Calculated properties

According to r²SCANh, Sn2SSe (Pmn21) (at 4 GPa) has a theoretical band gap Eg of 1.11 eV.